Simulation summary

Formula, System, Theory, Remark, "log k (base 10, k in s⁻¹) for the surface reaction from the adsorbed state at 250 °C"
OH-terminated amorphous SiO2 (4.1 OH nm⁻²), "reaction O-H* + Hf(NO3)4 → O-Hf(NO3)3* + HNO3 at a full inhibitor layer of (dimethylamino)trimethylsilane (bound by SiMe3(NMe2) + H* → SiC3H9* + C2H7N; 2.8 per nm²), 1.45 nm² cell, gas at 10 Pa", transition-state theory on rev-vdW-DF2//r2SCAN+rVV10, not checked against measurements; one patch of a glass that a learned potential made; the slab has a lower form; with estimated vibrations, -11.2
β-Si3N4(0001) with 6.0 × 10¹⁴ cm⁻² OH and 6.0 × 10¹⁴ cm⁻² NH, "reaction O-[C4H12NSi]* + Ru(EtCp)2 → O-Ru(EtCp)* + [C4H12NSi]EtCp (Ru(EtCp)2 = bis(ethylcyclopentadienyl)ruthenium) at a full inhibitor layer of bis(dimethylamino)dimethylsilane (bound by SiMe2(NMe2)2 + H* → SiC4H12N* + C2H7N; 2.0 per nm²), less one molecule per cell,, 1.50 nm² cell, gas at 10 Pa", transition-state theory on HSE06-D3(BJ)//r2SCAN+rVV10, "not checked against measurements; from a constrained structure, not a true saddle; the slab has a lower form; with estimated vibrations", -47.9
amorphous Al2O3 with 7.2 OH per nm², "reaction EtI → I* + C2H5* (EtI = iodoethane), 1.11 nm² cell, gas at 10 Pa", transition-state theory on optB88-vdW//r2SCAN+rVV10, r2SCAN+rVV10 missed its lab check on sticking probabilities; one patch of a glass that a learned potential made; other bonds change too; the slab has a lower form; with estimated vibrations, -0.2
hydroxylated m-ZrO2(-111) surface (4.5 bridging OH/nm²), "reaction [C5H13O2Si]* + Ru(EtCp)2 → EtCp* + [C5H13O2Si]Ru(EtCp)* (Ru(EtCp)2 = bis(ethylcyclopentadienyl)ruthenium) at a full inhibitor layer of trimethoxy(propyl)silane (bound by Si(nPr)(OMe)3 + H* → SiC5H13O2* + CH4O; 2.3 per nm²), 1.33 nm² cell, gas at 10 Pa", transition-state theory on optB88-vdW//r2SCAN+rVV10, "not checked against measurements; from a constrained structure, not a true saddle; with estimated vibrations", -37.1